Computed values

When V3P2S [P6_3/mmc] is calculated with r²SCAN, the volumetric mass density is 4.81 g/cm³, the signed distance to the hull of all other phases (positive above) is 64 meV atom⁻¹, the atomization energy per atom is 4.94 eV per atom and the DOS at the Fermi level is 0.37 per eV per atom.
We ran r2SCAN with the coupling to phonons on Zr2YN3 [P-3m1] (spin-orbit: if heavy) and found that its Sommerfeld constant from r2SCAN with any spin-orbit coupling correction included is 6.11 mJ/(mol K²).
We ran vdW-DF-cx on WTc2H [Immm] and found that its mean atomic volume is 11.5 Å^3/atom.
When a (112)-oriented surface of Tl6CdZr [P4/mmm] is calculated with r²SCAN, the E_surf is 0.42 J/m2.
We ran r²SCAN on Pt3HfO8 [P2/m] and found that its formation energy is -1.35 eV per atom.
We ran GGA-PBEsol on the (010) surface of Zn2HfTiN4 [Cc] and found that its E_surf is 1.47 J/m2.
We ran r²SCAN on SnLi3Ge2 [I4_1/a] and found that its energy width of the hyperbolic regime is 0.00 eV, its metric chroma (C*) is 1, its lightness in CIE L*a*b* colour space is 76, its colour coordinate a* is 1, its CIE 1976 colour parameter b* is 0.0 and its lowest plasma energy E_p over electric-field directions is 1.49 eV.
We ran r²SCAN on Ga5PtCo4 [P4/mmm] and found that its formation energy is -0.24 eV per atom.
When Co2YGe [Pnma] is calculated with r²SCAN, the shear modulus G is 35 GPa and the Young's modulus is 94 GPa.
We ran r²SCAN on Pt7I8Br6 [Pnnm] and found that its total magnetic moment per atom is 0.00 Bohr magnetons per atom.
We ran r²SCAN on Sc4Si7 [Fmm2] and found that its mean interband contribution to Im ε between 800 and 2500 nm is 46.1, its average 700–1350 nm optical absorption per particle volume for a small spherical nanoparticle in water is 4.1 μm² per μm³ and its average 400–700 nm optical absorption per particle volume for a small spherical nanoparticle in water is 13.2 μm² per μm³.
We ran DD-r2SCANH with spin-orbit coupling on SnTiPb2O6 [P4mm] and found that its computed VBM–CBM gap is 3.80 eV.
We ran r²SCAN on Si4B3O11N [P-6] and found that its mean atomic volume is 12.3 Å^3/atom.
We ran Boltzmann equation in PET-MAD, on a structure that the potential relaxed and DFT didn't on HfGe2O6 [P4_2/mnm] (temperature: 300, grain: 20) and found that its mean phonon thermal conductivity κ_ph at room temperature and 20 nm grain size from the Boltzmann transport equation with a machine-learned interatomic potential is 5.31 W m⁻¹ K⁻¹.
We ran r²SCAN on Sc15La17O48 [P-1] and found that its bulk modulus B_0 is 163 GPa.
We ran r²SCAN on CdAg2GeS4 [Pna2_1] and found that its r2SCAN Boltzmann-transport lattice thermal conductivity κ_l along the best-conducting direction at room temperature is 0.56 W m⁻¹ K⁻¹.